Formula, Symmetry, Functional, Dense-line contrast of the mask [%], Best focus (BF) difference between two pitches on the photomask [nm]
Os3ReBaSi4, Pm, "Meep, on r2SCAN", 96.7, 6.0
CuY2P2, P6_3/mmc, "Meep, on r2SCAN", 97.6, 6.0
Al2CaSi2, P-3m1, "Meep, on r2SCAN", 92.4, 16.6
In2RhNi, Fm-3m, "Meep, on r2SCAN+rVV10", 92.6, 6.4
TaHgSe2, P-6m2, "Meep, on r2SCAN+rVV10", 95.1, 6.1
Os4BaB4, P4_2/n, "Meep, on r2SCAN", 95.8, 6.4
Sn2In2Pt15Hf, P4/mmm, "Meep, on r2SCAN", 96.1, 6.3
Ru4PrB4, P4_2/n, "Meep, on r2SCAN", 95.7, 6.2